First-principles data

Crystal  Space group  Method  Volume [Å³ per atom]
Ba3U2PuS9  C2/m  r2SCAN+rVV10  28.3
intermetallic BaCa2Zn  P4mm  r²SCAN  38.1
intermetallic BaPtZn  P-6m2  r²SCAN  26.1
intermetallic Hf3MnRu4  P4/mmm  r²SCAN  16.1